Computed values

r²SCAN-D4/SMD//B3LYP-D4 with no outer waters predicts that the ligand exchange [Co(H2O)6]²⁺ + C6H4NO2⁻ ⇄ [Co(C6H4NO2)(H2O)4]⁺ + 2 H2O in aqueous medium (ligand, in any protonation state: picolinate) (remark: the same calculation in ωB97M-V/SMD missed its lab check; the method's mean absolute error on like measurements is 8.8 log units) has a base-10 logarithm of the binding constant K at 25 °C of 14.0.
ωB97M-V/C-PCM//B3LYP-D4 with no outer waters predicts that the binding of SO4²⁻ to [Sc(H2O)7]³⁺ in water to give [Sc(SO4)(H2O)5]⁺ and 2 H2O (ligand, in any protonation state: sulfate) (remark: the same calculation in ωB97M-V/SMD missed its lab check) has a base-10 logarithm of the binding constant K at 25 °C of 29.6.
ωB97M-V/SMD//B3LYP-D4 with no outer waters predicts that the aqueous equilibrium [AgCl2]⁻ + Cl⁻ ⇌ [AgCl3]²⁻ (remark: this method missed its lab check; the method's mean absolute error on like measurements is 8.1 log units) has a base-10 logarithm of the binding constant K at 25 °C of 0.3 and a ΔG°_rxn(25 °C) of -1.6 kJ mol⁻¹.
PBE0-D3(BJ)/SMD//B3LYP-D4 with no outer waters predicts that the complex formation step C3H4N2 + [Co(H2O)6]³⁺ ⇌ [Co(C3H4N2)(H2O)5]³⁺ + H2O in aqueous medium (ligand, in any protonation state: pyrazole) (remark: the same calculation in ωB97M-V/SMD missed its lab check; the method's mean absolute error on like measurements is 8.8 log units) has a base-10 logarithm of the binding constant K at 25 °C of 8.0.